r2SCAN gives Ti_In at the In core of the 90° Shockley partial dislocation in InP (F4̄3m) (Burgers vector 1/6⟨112⟩, line along ⟨110⟩, glide plane (111), core structure: glide set, with the double-period reconstruction, one defect per 16.7 Å of line) a dNN(Ti), bulk, q = 0 of 2.46 Å, a Löwdin charge of Ti in the bulk, charge state 0 of 0.94 e, a local magnetic moment of Ti in the bulk host, charge state 0 (Hirshfeld partitioning) of 0.85 μ_B and a relaxation volume in the bulk, charge state 0 of -6.0 Å^3.
r2SCAN predicts that Ti_i in a-SiN:H ([H] = 20 at.%) (charge +1, mean over cells' lowest sites) (remark: this method missed its lab check; the glass is a bond-switching model) has a nearest-neighbor distance of Ti of 1.93 Å.
r2SCAN gives substitutional Ti on the C site at the 90° Shockley partial dislocation in C (Fd3̄m) (Burgers vector 1/6⟨112⟩, line along ⟨110⟩, glide plane (111), core structure: glide set, with the double-period reconstruction, one defect per 10.1 Å of line) a nearest-neighbor distance of Ti at the dislocation core, charge state 0 of 1.87 Å, a Löwdin charge on Ti at the dislocation core in charge state 0 of 0.95 e, a distance of the lowest-energy site from the dislocation core centre, charge state 0 of 2.3 Å and an excess Voronoi volume of its most stable site in the clean dislocation core, for charge state 0 of 9.0 %.
r2SCAN predicts that Al-site Ti at an a+c mixed threading dislocation (TMD) in AlN (P6₃mc) (Burgers vector 1/3⟨11-23⟩, line along [0001], glide plane (1-100), lowest core structure found, one defect per 10.0 Å of line) has a nearest-neighbor distance of Ti at the dislocation core, charge state +1 of 1.78 Å, a Löwdin charge on Ti at the dislocation core in charge state +1 of 1.26 e, a distance of the lowest-energy site from the dislocation core centre, charge state +1 of 4.0 Å and an excess Voronoi volume of its most stable site in the clean dislocation core, for charge state +1 of 6.3 %.